Simulation summary

With r²SCAN, we obtain for interstitial C at the asymmetric 35.4° grain boundary (1 -4 1)/(-11 -4 5) (Σ27) in fcc Cu (site ranked 22 of 65 from the most stable by a learned potential, 1.23 solute atoms per nm²) (remark: not checked against measurements) an E$_{seg}$ relative to the most stable site in bulk Cu (negative if bound) of -0.68 eV.